Formula, Symmetry, Case, Method, Remark, Result
BaCaMgSbP, #36, Mg vacancy (VMg), r2SCAN+rVV10 with HSE06 band edges, further charges may be stable, emission FWHM at 300 K for electron capture in charge state +2 0.31 eV
CaAu₂O₄, #88, N incorporated on the O sublattice (NO), r2SCAN with HSE06 band edges, -, luminescence band width at 300 K for capture of a hole by the defect with charge -1 0.36 eV
Ca₅SeS₄, #12, "S vacancy (VS), Wyckoff position 4i (0.4, 0, 0.1)", r2SCAN with HSE06 band edges, further charges may be stable, emission FWHM at 300 K for electron capture in charge state +2 0.41 eV
GaAlO3, R32, Cr on Ga's site, r2SCAN with HSE06 band edges, further charges may be stable, emission FWHM at 300 K for electron capture in charge state +1 0.74 eV